Simulation summary

Within HSE, the Li_Zn–N_Se center in zinc-blende ZnSe (F4̄3m) (most stable geometry for each charge state) (remark: the pair may not be bound; not checked against measurements) is found to have a trace of the relaxation volume tensor for q = -2, E_F at the VBM of -26.3 Å3, a defect relaxation volume in charge state -2 at E_F = E_CBM of -49.4 Å3, a ∂E^f/∂ε_biax, (001) plane, tensile ε > 0, q = -2, E_F = VBM of 87 meV/%, a strain derivative of the defect formation energy for uniaxial stress along [110] (tensile strain positive), charge state -2, E_F at the VBM, minimum over defect orientations of 38 meV/% and a maximum strain derivative of the defect formation energy over orientations, uniaxial tension along [110], charge state -2, Fermi level at the VBM of 49 meV/%. P on Si's site next to P on Si's site in HfSiO4 (I41/amd) (charge -1, spin 1/2, about C1 symmetry, nucleus: Si with 4 O at 1.61 to 1.63 Å, 5.48 Å from the atom with the most spin) was studied in r²SCAN on HSE06 geometries (remark: this charge is never the stable one), where its spin density integrated over the atom's Voronoi cell equals 0.001 electrons. Within detailed balance with unit sticking on r²SCAN+rVV10//rev-vdW-DF2, adsorbed SiH₃N(CH₃)₂ on Co/Si-terminated CoSi₂(110) (remark: the same calculation in rev-vdW-DF2 missed its lab check on binding energies; an adsorbed state has a lower form, perhaps behind a barrier) is found to have a desorption rate constant at 200 °C, log10(k/s⁻¹) of 7.3, a desorption rate constant at 300 °C, log10(k/s⁻¹) of 9.1 and a desorption rate constant at 400 °C, log10(k/s⁻¹) of 10.3. Within LAK on r²SCAN geometries, an O atom (bonded to 3 In and 1 Zn; 3.09 Å from the defect) at an O vacancy holding two H (charge 0; as two H on metals; the missing O was bonded to 2 In and 2 Zn; nearest metals In at 2.2 Å, In at 2.2 Å, Zn at 2.4 Å, Zn at 3.1 Å and Zn at 3.1 Å) in amorphous In-Ga-Zn-O (In:Ga:Zn = 2:1:3) (remark: such values missed their lab check; a learned potential made the glass) is found to have a ¹⁷O quadrupolar coupling constant C_Q of 4.00 MHz. Within RPBE, Ag substituting for Ir at the Σ5 (310)[001] symmetric tilt grain boundary in CsCl-type IrAl (one solute atom per 0.85 nm²) (remark: not checked against measurements) is found to have a change in ideal work of separation per segregant atom, Rice-Wang thermodynamic model, segregant remaining at its as-fractured site (negative if embrittling) of -0.91 eV. Within RPBE on r²SCAN geometries, neutral V_Al in AlOs (Pm3̄m) (rich limits from the elemental reference phases or the onset of spontaneous vacancy formation, neglecting secondary compound phases) (remark: not checked against measurements; the vacancy reconstructs) is found to have a formation energy under Os-rich conditions of 2.06 eV and a formation energy under Al-rich conditions of 2.78 eV. Within HSE, Co_Hf in ordered Hf₀.₅Zr₀.₅O₂ (Pc) (polar orthorhombic phase, Hf and Zr in alternate (001) planes, charge -3, spin 1, about C1 symmetry, nucleus: O with 2 Zr at 2.09 to 2.14 Å and 1 Hf at 2.16 Å, 2.42 Å from the atom with the most spin) is found to have a l = 1 component of the spin population in the atom's PAW sphere of 0.006 electrons. Within HSE06 on r²SCAN geometries, an In atom (bonded to 5 O; 2.99 Å from the defect) at an O vacancy with two H 3.5 and 4.1 Å away (charge 0; as two H on metals; the missing O was bonded to 1 In and 2 Ga; the metals nearest to the vacant site are Ga at 2.0 Å, In at 2.0 Å, Ga at 2.3 Å, In at 3.0 Å and In at 3.5 Å) in indium gallium oxide (amorphous, 1 In per 2 Ga) (remark: such values missed their lab check, which had only other elements; a learned potential made the glass) is found to have a ¹¹⁵In quadrupolar coupling constant C_Q of 291 MHz.